Calculated properties

Ag3SF (R3), hole-type charge carriers by r²SCAN + spin-orbit coupling (remark: The undoped crystal's own electrons and holes change the coefficient by 10 μV/K or more up to 10¹⁸ per cm³ at 600 K and up to 10¹⁹ at 900 K, and the second set's often at heavier doping and lower temperature too. Those values, of which some even have their sign reversed, hang on the gap, and on giving electrons and holes the same relaxation time. r2SCAN usually makes a gap too narrow. HSE06 gives these bands a gap of 1.43 eV) -> highest power factor over relaxation time (300 K) 16 ×10¹⁰ W/(m K² s), highest power factor over relaxation time (600 K) 42 ×10¹⁰ W/(m K² s), highest power factor over relaxation time (900 K) 58 ×10¹⁰ W/(m K² s)
YSc(AsO4)2 (I-4m2), hole-type charge carriers by r²SCAN + spin-orbit coupling -> highest power factor over relaxation time (300 K) 21 ×10¹⁰ W/(m K² s), highest power factor over relaxation time (600 K) 46 ×10¹⁰ W/(m K² s), highest power factor over relaxation time (900 K) 57 ×10¹⁰ W/(m K² s)
CaSn(AsO4)2 (C2/m), hole-type charge carriers by HSE06 + spin-orbit coupling -> highest power factor over relaxation time (300 K) 13 ×10¹⁰ W/(m K² s), highest power factor over relaxation time (600 K) 22 ×10¹⁰ W/(m K² s), highest power factor over relaxation time (900 K) 26 ×10¹⁰ W/(m K² s)
BaSnV2O8 (C2/m), holes by r²SCAN + spin-orbit coupling -> highest power factor over relaxation time (300 K) 9.9 ×10¹⁰ W/(m K² s), highest power factor over relaxation time (600 K) 21 ×10¹⁰ W/(m K² s), highest power factor over relaxation time (900 K) 26 ×10¹⁰ W/(m K² s)
BaMgPF (P4/nmm), hole-type charge carriers by HSE06 + spin-orbit coupling -> highest power factor over relaxation time (300 K) 21 ×10¹⁰ W/(m K² s), highest power factor over relaxation time (600 K) 43 ×10¹⁰ W/(m K² s), highest power factor over relaxation time (900 K) 68 ×10¹⁰ W/(m K² s)
Bi6TeO12 (R-3), hole-type charge carriers by HSE06 + spin-orbit coupling -> highest power factor over relaxation time (300 K) 12 ×10¹⁰ W/(m K² s), highest power factor over relaxation time (600 K) 22 ×10¹⁰ W/(m K² s), highest power factor over relaxation time (900 K) 26 ×10¹⁰ W/(m K² s)
YBiV2O8 (I-4m2), conduction-band electrons by r²SCAN + spin-orbit coupling -> highest power factor over relaxation time (300 K) 16 ×10¹⁰ W/(m K² s), highest power factor over relaxation time (600 K) 25 ×10¹⁰ W/(m K² s), highest power factor over relaxation time (900 K) 27 ×10¹⁰ W/(m K² s)
Ca2MgSbN (P4/mmm), electrons by r²SCAN + spin-orbit coupling (remark: The undoped crystal's own electrons and holes change the coefficient by 10 μV/K or more up to 10¹⁹ per cm³ at 300 K, up to 10¹⁹ at 600 K and up to 10²⁰ at 900 K, and the second set's often at heavier doping and lower temperature too. Those values, of which some even have their sign reversed, hang on the gap, and on giving electrons and holes the same relaxation time. r2SCAN usually makes a gap too narrow. HSE06 gives these bands a gap of 0.05 eV) -> highest power factor over relaxation time (with a coefficient of at least 100 microvolt per K, 600 K) 6.2 ×10¹⁰ W/(m K² s), highest power factor over relaxation time (with a coefficient of at least 100 microvolt per K, 900 K) 11 ×10¹⁰ W/(m K² s)